Li3SbS4 (space group Pmn21) by DD-RSH-CAM with spin-orbit coupling => calculated band gap 4.4 eV
CuPN₂ (space group I4̄2d) by r2SCANh => magnetic moment 0.0 μ_B/atom
ordered Ga₀.₅Al₀.₅N (space group P3m1) by DFT (r2SCAN) => BTE-calculated LTC along the a axis at 300 K using r2SCAN 213.34 W/(m·K), κph(300 K) parallel to b from the Peierls–Boltzmann equation at the r²SCAN level 213.34 W/(m·K), c-axis lattice thermal conductivity at 300 K from the Boltzmann transport equation with r2SCAN 133.08 W/(m·K), phonon MFP at 50% of cumulative κL at 300 K from the Boltzmann transport equation with r2SCAN 528.3 nm, average LTC at 300 K excluding isotope scattering, from r2SCAN Boltzmann transport calculations 200.04 W/(m·K), τ_4ph⁻¹/τ_tot⁻¹ for heat-carrying modes (r2SCAN-BTE, T = 300 K) 2.6 %
MnFe₄Ga (space group P1̄), (2̄21) surface by DFT (r2SCAN) => specific surface energy 2.0 J m-2
Mg₂ZnS₃ (space group Cc), temperature: 300, mass of: Zn, mass: 24.3 by Boltzmann equation in r2SCAN+rVV10, with Zn's mass set to 24.3 => r2SCAN BTE 4ph share of heat-carrying phonon scattering at T = 300 K with mass substitution on one element 12.4 %, Λ50 at 300 K (phonon BTE, r2SCAN, mass of one element changed) 80.0 nm, BTE-calculated LTC along the a axis at 300 K using r2SCAN with one element assigned a different mass 28.95 W/(m·K), κL along b at 300 K (r2SCAN, phonon BTE, modified mass for one element) 26.20 W/(m·K), lattice thermal conductivity along the c axis at 300 K (BTE, r2SCAN, one element's mass modified) 28.36 W/(m·K)
Ba₂Sb (space group I4/mmm), (110) surface by r2SCAN+rVV10 => work function Φ 2.0 eV
BaMnS2 (space group Pnma), element: S by r2SCAN, with a core hole => site-averaged sulfur 2p3/2 XPS binding energy calculated with a core hole 160.50 eV, ΔEB of S 2p3/2 (max − min over sites) 0.03 eV
Ba₂LuNbO₆ (space group Fm3̄m) by hybrid DFT (HSE06) => calculated band gap 4.5 eV
ordered Mg₀.₅Hg₀.₅Te (space group P4̄m2) by hybrid DFT (HSE06) => formation energy per atom -0.7 eV atom⁻¹
MgZnNiTi3O9 (space group P3) by r2SCAN+U => phonon mean free path at 50% cumulative lattice thermal conductivity at 300 K (BTE, r2SCAN+U) 40.4 nm, relative weight of four-phonon processes in the scattering of heat-conducting phonons at 300 K (r2SCAN+U Boltzmann transport) 7.4 %
CdAlSbTe (space group Pmn2₁) by r2SCAN+rVV10 => mean atomic volume 32 A^3/atom
Pt₃Si₂ (space group Cmcm) by DFT (r2SCAN) => crystallographic density Dx 14.21 g cm⁻³, ΔE vs. competing phases 71 meV per atom, cohesive energy per atom 5.94 eV atom⁻¹, D(EF) 0.30 per eV per atom
NdZnSbO (space group P4/nmm) by DFT (r2SCAN) => mean atomic volume 21 A^3/atom
ScHf₅Si₄ (space group P4/m) by DFT (r2SCAN) => compression modulus 141 GPa
Hf2O(PO4)2 (space group Cmce) by DFT (r2SCAN) => calculated band gap 5.5 eV
dizirconium carbide (Zr₂C) (space group R3̄m) by DFT (r2SCAN) => ρ(300 K) for 8 nm × 8 nm wire (r2SCAN, SOC-corrected where applicable) 34.4 uOhm cm, r2SCAN Drude scattering time τ of electrons at 300 K, including any SOC correction 12.4 fs, phonon-limited resistivity at 77 K from the Ziman formula (r2SCAN, including any spin-orbit correction) 2.79 uOhm cm, plasma frequency ωp (r²SCAN, with any spin-orbit correction) 3.95 eV, relative increase in electron-phonon resistivity with temperature at 300 K in r²SCAN (spin-orbit correction included, if any) 0.411 % per K, electrical resistivity anisotropy ratio (max/min) 2.14